Simulation summary

r2SCAN meta-GGA gives MgLa2Y (P4mm) a density of electronic states g(E) within roughly 0.4 eV on either side of the Fermi level of 1.248 states/eV per atom. OFR2 predicts that orthorhombic W₅MoAlNi (Pmm2) has a density of electronic states g(E) within roughly 0.4 eV on either side of the Fermi level of 0.657 states/eV per atom.